First-principles data

With PET-OMat-S (machine-learned potential), we obtain for a nanosheet of cadmium iodide (+0.75% equibiaxial in-plane strain) (remark: without LO-TO splitting) a highest-frequency Γ mode without LO–TO splitting of 135 cm-1.
Calculations on orthorhombic Ga2AlAs3 in #44 (+0.8% isotropic strain within the (001) plane) with GFN1-xTB (tight binding) yield a strain energy of 0.741 meV atom⁻¹ and an avg. in-plane stress (+ = tension) of 0.627 GPa.
Calculations on orthorhombic Mg3CdN2I2 in #35 with DFT (PBEsol) (remark: doubtful) yield an orientationally averaged effective hole mass (harmonic average) of 0.570 m_e.
With DFT (r2SCAN), we obtain for TiSi5C6 in P3m1 a computed band-gap energy of 1.08 eV.
With PET-OMat-S (machine-learned potential), we obtain for hexagonal TaMoS4 in #187 (remark: doubtful: it includes the strain energy of another functional's geometry) a heat of formation of -0.94 eV/atom.
Calculations on monoclinic ZrPtS4 in #12 with PBE+D3(BJ) yield an orientationally averaged effective hole mass (harmonic average) of 0.914 m_e, a Hill-averaged shear modulus G_H of 20.15 GPa, an E_Hill of 51.50 GPa and a Voigt-Reuss-Hill Poisson ratio ν_VRH of 0.278.
Calculations on monoclinic TaNbO5 in #6 (+3% uniaxial deformation along [001]) with DFT (PBE) yield a first-shell O bond distance (max.) of 2.203 Å and a mean lateral strain ε_lat of -1.264 %.
Calculations on orthorhombic Pb2SnSeTe2 in #44 (biaxially strained by +1.6% in the (010) plane, cell otherwise fixed) with DFT (PBEsol) (remark: doubtful: the gap is so narrow that the bands may be crossed or inverted) yield a computed band-gap energy of 0.07 eV.
With SevenNet-0 (machine-learned potential), we obtain for Ba2TiSnO6 in P4/mmm (+1.5% uniaxial strain along [100]) a strain energy of 1.923 meV atom⁻¹ and an axial stress under uniaxial loading (tensile positive) of 2.905 GPa.
In the lab, BN (h-BN, P63/mmc) shows a band gap of 5.9 eV (approximate). Calculations on w-boron nitride in #186 with hybrid DFT (HSE06) yield a computed band-gap energy of 6.64 eV.
Calculations on MgSnO2 in Pmm2 (Pmm2 order with 67% unlike pairs) with MACE-MPA-0+D3(BJ) (machine-learned potential) (remark: doubtful: it relaxed to a cell whose proportions differ from the given one's by over 8%) yield a volume of 16.1 Å3/atom.
Calculations on monoclinic Sn5Si6 in #15 (P = 2 GPa) with DFT (PBE) yield a volume of 21.9 Å3/atom.